Simulation summary

crystal  space group  case  theory  remark  result  experiment
SnGeSiN$_4$(010) surface  P2$_1$/m, No. 11  6.3 Å thick film  HSE03  -  calculated smallest direct gap 1.516 eV  -
RuIr$_2$Si$_6$  P-3m1, No. 164  neutral antisite ruthenium on the silicon sublattice (next to 4 Ir), 36-atom simulation cell  r²SCAN  -  density of states within about 0.4 eV of the Fermi level 0.402 states/eV per atom  -
sphalerite-type CdTe  -  -  vdW-DF-cx  -  longitudinal speed of sound in a polycrystal 3.291 km/s; transverse speed of sound in a polycrystal 1.437 km/s; elastic Debye temperature 148.7 K  longitudinal speed of sound 3.4 km/s (zincblende, 300 K), transverse speed of sound 1.7 km/s (zincblende, 300 K), Debye temperature 160 K (cubic)
Ge2SnSiO8  Immm  neutral Ge vacancy, 36-atom cell  PBE+D3  -  net spin moment of the cell 3.926 μB; largest spin moment on one atom 0.565 μB  -
Pt$_3$In$_2$(0001) surface  P6$_3$/mmc, No. 194  13.7 Å thick film  PBEsol  -  surface energy 1.2 J/m2  -
In$_2$Te$_2$S  Cm, No. 8  -  PBEsol+D3  -  density of states within about 0.4 eV of the Fermi level 0.147 states/eV per atom  -
B$_2$CSe  -  atomically thin sheet  r2SCAN+rVV10  doubtful  ionization potential 4.3 eV  -
rock salt MgSe  Fm-3m, No. 225  neutral vacant magnesium site, 54-atom simulation cell  LDA  -  net spin moment of the cell 0.001 μB; largest spin moment on one atom 0.000 μB  -